Calculated properties

cubic BiRhS (P2₁3)
functional: HSE
theoretical band gap: 0.97 eV

Po (Pm-3m), (001) surface, 9.9 Å film
functional: SOGGA
theoretical band gap: 0.00 eV
observed: bulk Po (Pm-3m): band gap 0 eV (metallic, no gap)

monoclinic Pd₈Si₂P (C2/m)
functional: HSE
theoretical band gap: 0.00 eV

cubic SnZnRh (F4̄3m), (110) surface, 6.4 Å thick film
functional: HISS
theoretical band gap: 0.00 eV

monoclinic Ni₈PtCo₄ (C2/m), (100) surface, 7.8 Å thick film
functional: HSE12s
theoretical band gap: 0.00 eV

tetragonal MoZrHf (I4mm), (100) surface, 5.0 Å thick film
functional: SG4
theoretical band gap: 0.00 eV

orthorhombic ZnAg₂Pt₆ (Fmmm)
functional: LDA
theoretical band gap: 0.00 eV

rhombohedral Sn₂Cd₂MgSe₅ (R3m), (112̄0) surface, 8.1 Å thick film
functional: r²SCAN
theoretical band gap: 0.96 eV

tetragonal CuMoTi₆ (I4/mmm), (100) surface, 10.7 Å thick film
functional: r²SCAN
theoretical band gap: 0.00 eV

hexagonal Sn₃TiSr (P6₃/mmc)
functional: HISS
theoretical band gap: 0.00 eV

orthorhombic CoRh₂W (Ama2), (100) surface, 8.5 Å thick film
functional: HSE
theoretical band gap: 0.00 eV

tetragonal VCa₆S₄O₄ (I4/mmm)
functional: GGA-PBEsol
theoretical band gap: 0.00 eV

monoclinic V₂ZrHfS₈ (C2/m), 2D sheet, 2L
functional: LDA
remark: doubtful: the cells may differ in a second way, such as a distortion that only some of them made, so their differences needn't come from the stated change
theoretical band gap: 0.00 eV

trigonal Ti₂NbC₃ (P3̄m1)
functional: HSE
theoretical band gap: 0.00 eV

tetragonal CuNiTe (P4/nmm), (001) surface, 5.8 Å thick film
functional: HSE03
theoretical band gap: 0.00 eV

Ni₆CoHf₂, film, in (001) orientation,, slab thickness of about 12 Å, indexed in the ordered cell, Ni atoms nearest the surface replaced with Pt
functional: TM
theoretical band gap: 0.00 eV

rhombohedral Sn₂HfMg (R3̄m)
functional: MVS
theoretical band gap: 0.00 eV

orthorhombic CdTe (Pnma), (001) surface, 15.3 Å thick film
functional: sX-LDA
theoretical band gap: 1.56 eV
observed: bulk CdTe (F-43m): band gap 1.56 eV (bulk)

cubic PtLa (Fm3̄m), (110) surface, 4.2 Å thick film
functional: r2SCAN+SOC
theoretical band gap: 0.00 eV
observed: bulk PtLa (Cmcm): band gap 0 eV (a metal, no gap)

La4PdNi (P4/mcc), (101) surface, 4.7 Å film
functional: WC
theoretical band gap: 0.00 eV

rhombohedral SnPb₂Mg₂S₅ (R3̄m), (112̄0) surface, 5.9 Å thick film
functional: r²SCAN
theoretical band gap: 0.57 eV

tetragonal In₂ScYN₄ (I4̄m2), (100) surface, 9.4 Å thick film
functional: HSE
theoretical band gap: 1.81 eV

ScPd, (110) film, about 9 Å thick
functional: HSE
theoretical band gap: 0.00 eV

monoclinic Mg₂Si₃O₈ (C2/m), (110) surface, 4.7 Å thick film
functional: HISS
theoretical band gap: 6.92 eV